Calculations on the reaction Si-O + NH3 → Si-NH2 + H-O of one molecule with one Si-O bond in porous organosilicate glass (SiCOH) with two methyl groups to three Si (modelled as Si27C18O45H54) (at one 1.63 Å bond picked as typical, with the attacked Si bonded to 4 O, and the leaving O to 2 Si at an angle of 137° to the bond) with r2SCAN+rVV10 (remark: the glass is a bond-switching model) yield a theoretical band gap at Γ of the host cell before the molecule is added of 6.24 eV, a theoretical cell bandgap at the Γ point with the molecule adjacent, prior to reaction of 5.20 eV, a theoretical transition-state band gap at Γ of 4.95 eV and a theoretical cell bandgap at the Γ point after the reaction of 5.83 eV. Calculations on the reaction Si-O + NH3 → Si-NH2 + H-O of one molecule with one Si-O bond in Al2SiO5 in non-crystalline form (one site chosen for a low-lying TS, bond length 1.61 Å, attacked Si neighbors: 4 O, leaving O neighbors: 1 Si + 1 Al, Si–O–Al angle: 122°) with PBE0-D3(BJ) on r2SCAN+rVV10 geometries (remark: a learned potential made the glass; the attacked bond doesn't fully break) yield a theoretical transition-state band gap at Γ of 5.96 eV and a theoretical cell bandgap at the Γ point after the reaction of 6.55 eV. With PBE0-D3(BJ) on r2SCAN+rVV10 geometries, we obtain for the reaction Si-O + HF → Si-F + H-O of one molecule with one Si-O bond in amorphous MgSiO3 (at one 1.64 Å bond picked for a low transition state, with the attacked Si bonded to 4 O, and the leaving O to 1 Si and 2 Mg at angles of 125° and 141° to the bond) (remark: a learned potential made the glass) a theoretical band gap at Γ of the host cell before the molecule is added of 6.43 eV. Calculations on the reaction Si-O + HBr → Si-Br + H-O of one molecule with one Si-O bond in amorphous Si2N2O (at one 1.63 Å bond picked as typical, with the attacked Si bonded to 2 O and 2 N, and the leaving O to 2 Si at an angle of 135° to the bond) with PBE0-D3(BJ) on r2SCAN+rVV10 geometries (remark: a learned potential made the glass) yield a theoretical band gap at Γ of the host cell before the molecule is added of 5.38 eV, a theoretical cell bandgap at the Γ point with the molecule adjacent, prior to reaction of 5.12 eV and a theoretical cell bandgap at the Γ point after the reaction of 5.40 eV. Calculations on the reaction Si-F + H2 → Si-H + HF of one molecule with one Si-F bond in fluorosilicate glass (SiOF) with 7% F (modelled as Si36F8O68) (at one 1.58 Å bond picked as typical, with the attacked Si bonded to F at 1.58, O at 1.61, O at 1.61 and O at 1.61 Å, and the leaving F to 1 Si) with PBE0-D3(BJ) on r2SCAN+rVV10 geometries (remark: the glass is a bond-switching model) yield a theoretical band gap at Γ of the host cell before the molecule is added of 8.45 eV, a theoretical cell bandgap at the Γ point with the molecule adjacent, prior to reaction of 8.49 eV, a theoretical transition-state band gap at Γ of 8.47 eV and a theoretical cell bandgap at the Γ point after the reaction of 8.49 eV. Calculations on the reaction Si-O + HF → Si-F + H-O of one molecule with one Si-O bond in amorphous SiO2 of low density (at one 1.62 Å bond picked as typical, with the attacked Si bonded to 4 O, and the leaving O to 2 Si at an angle of 125° to the bond) with PBE0-D3(BJ) on r2SCAN+rVV10 geometries (remark: the glass is a bond-switching model; the attacked bond doesn't fully break) yield a theoretical transition-state band gap at Γ of 8.12 eV and a theoretical cell bandgap at the Γ point after the reaction of 7.66 eV. With r2SCAN+rVV10, we obtain for the reaction Si-N + HF → Si-F + H-N of one molecule with one Si-N bond in amorphous SiOCN with 11% H (modelled as Si40O40N18C10H14) (at one 1.72 Å bond picked as typical, with the attacked Si bonded to 2 O and 2 N, and the leaving N to 3 Si at angles of 122° and 127° to the bond) (remark: the glass is a bond-switching model) a theoretical band gap at Γ of the host cell before the molecule is added of 4.34 eV and a theoretical cell bandgap at the Γ point with the molecule adjacent, prior to reaction of 4.34 eV. With PBE0-D3(BJ) on r2SCAN+rVV10 geometries, we obtain for the reaction Zr-O + H2O → Zr-OH + H-O of one molecule with one Zr-O bond in ZrO2 in non-crystalline form (for one 1.96 Å Zr–O bond selected for low product energy, attacked Zr coordinated by 6 O, leaving O by 2 Zr, Zr–O–Zr angle 146°) (remark: a learned potential made the glass; the attacked bond doesn't fully break) a theoretical transition-state band gap at Γ of 6.04 eV and a theoretical cell bandgap at the Γ point after the reaction of 5.92 eV. Calculations on the reaction Si-CH3 + HCl → Si-Cl + CH4 of one molecule with one Si-CH3 bond in organosilicate glass (SiCOH) with one methyl group to three Si (modelled as Si30C10O55H30) (at one 1.84 Å bond picked for a low product, with the attacked Si bonded to 3 O and 1 C, and the leaving C to 3 H and 1 Si at angles of 111°, 111° and 111° to the bond) with PBE0-D3(BJ) on r2SCAN+rVV10 geometries (remark: the glass is a bond-switching model) yield a theoretical band gap at Γ of the host cell before the molecule is added of 8.08 eV, a theoretical cell bandgap at the Γ point with the molecule adjacent, prior to reaction of 8.10 eV, a theoretical transition-state band gap at Γ of 6.33 eV and a theoretical cell bandgap at the Γ point after the reaction of 8.03 eV. Calculations on the reaction Zr-O + H2O → Zr-OH + H-O of one molecule with one Zr-O bond in amorphous Zr2Al2O7 (at one 2.06 Å bond picked as typical, with the attacked Zr bonded to 8 O, and the leaving O to 3 Zr at angles of 111° and 121° to the bond) with PBE0-D3(BJ) on r2SCAN+rVV10 geometries (remark: a learned potential made the glass; the highest of 2 saddles; the attacked bond doesn't fully break; a higher saddle may lie on the way) yield a theoretical transition-state band gap at Γ of 5.78 eV. Calculations on the reaction Al-O + H2 → Al-H + H-O of one molecule with one Al-O bond in Al2O3 in non-crystalline form (single 1.72 Å bond picked for low TS energy, attacked Al 4-fold coordinated by O, leaving O 3-fold coordinated by Al with its other bonds at 127° and 148° to this one) with PBE0-D3(BJ) on r2SCAN+rVV10 geometries (remark: a learned potential made the glass; the attacked bond doesn't fully break; a higher saddle may lie on the way) yield a theoretical transition-state band gap at Γ of 5.74 eV. Calculations on the reaction Ta-O + H2O → Ta-OH + H-O of one molecule with one Ta-O bond in amorphous Ta2O5 (at one 1.81 Å bond picked as typical, with the attacked Ta bonded to 5 O, and the leaving O to 2 Ta at an angle of 141° to the bond) with PBE0-D3(BJ) on r2SCAN+rVV10 geometries (remark: a learned potential made the glass) yield a theoretical band gap at Γ of the host cell before the molecule is added of 5.52 eV and a theoretical cell bandgap at the Γ point with the molecule adjacent, prior to reaction of 5.49 eV.